DFT results

According to r2SCAN, cubic Rh$_{3}$SnH (Pm$\bar{3}$m, cubic) has a formation energy of -0.3 eV/atom.
According to r2SCAN, Sc5Pd6In (Immm) has a formation energy of -0.9 eV/atom.
At the r2SCAN level, La2Rh3PdSb4 (P-4m2) shows a formation energy of -1.0 eV/atom.
At the r2SCAN level, Sc2Pd9In (P4/mmm) shows a formation energy of -0.7 eV/atom.
According to r2SCAN, simonite TlHgAs$_{3}$S$_{6}$ has a formation energy of -0.2 eV/atom.
At the r²SCAN+rVV10 level, orthorhombic TaO$_{2}$Br (Cmcm, orthorhombic) shows a formation energy of -2.5 eV/atom.
According to r²SCAN+rVV10, monoclinic C$_{18}$H$_{22}$Cl$_{4}$N$_{10}$O$_{3}$Re$_{2}$ (C2/m, monoclinic) has a formation energy of -0.2 eV/atom.
At the r2SCAN level, TaMoIr2 (P4/mmm) shows a formation energy of -0.5 eV/atom.